First-principles data

hexagonal aluminum diboride [P6/mmm, No. 191], O<sub>B</sub>, 1/36 substitution / r2SCAN / electronic density of states near the Fermi level (within about 0.4 eV) 0.106 states/eV per atom
2H-tantalum diselenide, O<sub>Se</sub>, 1/16 substitution / HSE06+D3(BJ) (remark: doubtful: the cells may differ in a second way, such as a distortion that only some of them made, so their differences needn't come from the stated change) / electronic density of states near the Fermi level (within about 0.4 eV) 0.454 states/eV per atom
rhombohedral Co<sub>3</sub>GaAl<sub>3</sub> [R-3m, No. 166] / AM05 / electronic density of states near the Fermi level (within about 0.4 eV) 0.553 states/eV per atom / spin polarization near the Fermi level 4.37 % / maximum local spin moment 0.244 μ_B
tetragonal Nb<sub>7</sub>V [I4/mmm, No. 139] / HSE06 / electronic density of states near the Fermi level (within about 0.4 eV) 1.210 states/eV per atom
tetragonal W<sub>8</sub>Mo [I4/mmm, No. 139], Mo<sub>W</sub><sup>0</sup> (next to 2 Mo and 6 W), periodic cell with 27 atoms / HSE06 / electronic density of states near the Fermi level (within about 0.4 eV) 0.385 states/eV per atom
tetragonal HfWTi<sub>2</sub>O<sub>8</sub> [P-4m2, No. 115] / PBEsol / electronic density of states near the Fermi level (within about 0.4 eV) 0.233 states/eV per atom
tetragonal Y<sub>3</sub>VPd<sub>12</sub> [P4/mmm, No. 123], B<sub>i</sub><sup>0</sup>, periodic cell with 32 atoms / r2SCAN / electronic density of states near the Fermi level (within about 0.4 eV) 0.350 states/eV per atom / spin polarization near the Fermi level 30.07 % / M<sub>tot</sub> per cell 2.735 μ_B / maximum local spin moment 1.698 μ_B
tetragonal titanium trialuminide [I4/mmm, No. 139], Zn<sub>Ti</sub> (site 2 of 2), x_Zn = 25% / v2-sregTM / electronic density of states near the Fermi level (within about 0.4 eV) 0.463 states/eV per atom